Computed values

* Ga2AuMg8 (Immm): r2SCAN states at Fermi level with spin-orbit coupling 0.28 per eV per atom
* CmF3 (P63/mmc): r2SCAN mean Bader basin volume (Cm) 15.7 Å³, mean Bader basin volume (F) 11.9 Å³
* ZnFeO(AsO4) (P212121): r²SCAN+U shifted to the HSE06 gap refractive index at 589 nm (along a) 2.02, refractive index at 589 nm (along b) 1.90, refractive index at 589 nm (along c) 1.95
* ordered Ba0.5Sr0.5PtGa (P-3m1): r2SCAN computed band gap 0.00 eV
* NpKRbBr6 (P-31c): r²SCAN+rVV10 shifted to the HSE06 gap onset of direct absorption at 1 per μm 3.18 eV, computed onset above band gap 0.10 eV, onset of direct absorption at 10 per μm 3.79 eV, direct absorption at 589 nm 0.00 per μm, efficiency of an ideal solar cell 0.5 μm thick by direct absorption 1.3 %
* WTi2 (P-3m1): r2SCAN reflectance (450 nm) 45 %, reflectance (550 nm) 48 %, reflectance (633 nm) 54 %, reflectance (650 nm) 56 %
* tetragonal silver iodide (P4/nmm): r²SCAN+rVV10 shifted to the HSE06 gap computed onset above band gap 0.04 eV, onset of direct absorption at 10 per μm 3.76 eV, direct absorption at 589 nm 0.00 per μm, efficiency of an ideal solar cell 0.5 μm thick by direct absorption 13.1 %
* BaMnSi3O9 (P-6c2): r²SCAN+U electrons per atom (filled shells, O 2p) 5.1, band centre from the valence band top (filled shells, O 2p) -2.85 eV
* Fe6TaP4 (P-6m2): r2SCAN nearest neighbours (Fe–P) 2.16 Å, nearest neighbours (Ta–P) 2.68 Å
* Sr2Mg5As3N2 (I4/mmm): r2SCAN colour CIELAB (L*) 53, colour CIELAB (a*) -3, colour CIELAB (b*) -13, colour CIELAB (C*) 14
* ordered LaIn0.8Ga0.2 (P4/mmm): r2SCAN permittivity at 633 nm (ε1) -2.3, permittivity at 633 nm (ε2) 22
* Fr2LiGaF6 (P-3m1): r2SCAN field gradient Vzz (Ga) -1.93 ×10²¹ V/m², field gradient's asymmetry (Ga) 0.00, quadrupole coupling size (Ga) 7.96 MHz, highest NQR line (Ga) 3.98 MHz, field gradient Vzz (F) 7.94 ×10²¹ V/m², field gradient's asymmetry (F) 0.25
* NaFeO2 (Pna21): r²SCAN+U mean electron effective mass 16.00 electron masses
* Ni5Sb (Cmmm): r2SCAN mean Bader charge (Ni) -0.07 e, mean Bader charge (Sb) 0.34 e
* ZnNaPSe4 (I-4): r²SCAN+rVV10 shifted to the HSE06 gap refractive index at long wavelengths 2.30, electronic permittivity 5.31, refractive index at 589 nm 2.44, birefringence at long wavelengths 0.159, birefringence at 589 nm 0.172, Abbe number 12
* InAu6Mn (C2/m): r2SCAN shear modulus 21.4 GPa, Young's modulus 61.0 GPa, Poisson ratio 0.42, density 15.8 g/cm³, hydrostatic bulk modulus 129 GPa, universal anisotropy index 0.96
* Ti2SbSe2 (R-3m): r²SCAN+rVV10 electrons per atom (filled shells, Se 4p) 4.5, band centre from the Fermi level (filled shells, Se 4p) -3.42 eV
* Zn2Ni3Mo (P4/mmm): r2SCAN electrons per atom (filled shells, Mo 4d) 5.3, band centre from the Fermi level (filled shells, Mo 4d) -3.00 eV, electrons per atom (filled shells, Ni 3d) 9.0, band centre from the Fermi level (filled shells, Ni 3d) -2.02 eV, electrons per atom (filled shells, Zn 3d) 10, band centre from the Fermi level (filled shells, Zn 3d) -7.53 eV
* Fe2MoV3 (P4/mmm): r2SCAN states at the Fermi level 0.73 per eV per atom
* CoBiBa2O5 (Cmc21): r²SCAN+U electrons per atom (filled shells, Ba 5p) 5.9, band centre from the valence band top (filled shells, Ba 5p) -11.20 eV, electrons per atom (filled shells, Bi 6s) 1.7, band centre from the valence band top (filled shells, Bi 6s) -8.34 eV, electrons per atom (filled shells, Bi 6p) 1.5, band centre from the valence band top (filled shells, Bi 6p) -3.31 eV
* Ba3As2S8 (R-3m): r²SCAN+rVV10 band centre from the valence band top (filled shells, S 3p) -1.90 eV
* VRb2I4Br2 (C2/m): r²SCAN+U+rVV10 hole mass (along b) 0.63 m_e, hole mass (at 30° from the normal to the ab plane) 1.1 m_e, hole mass (at 5° from [10−1]) 5.2 m_e
* La2MgPt3Ge4 (P-4m2): r2SCAN elastic constant (C11) 183 GPa, elastic constant (C12) 67.2 GPa, elastic constant (C13) 96.5 GPa, elastic constant (C33) 166 GPa, elastic constant (C44) 59.3 GPa, elastic constant (C66) 39.6 GPa
* Ti2CuIn (P4/mmm): r2SCAN plasma frequency 3.97 eV, rms Fermi velocity 4.12 ×10⁵ m/s, resistivity times mean free path 14.0 ×10⁻¹⁶ Ω m², lowest plasma frequency 2.87 eV, highest plasma frequency 4.42 eV, resistivity times mean free path along best axis 11.2 ×10⁻¹⁶ Ω m²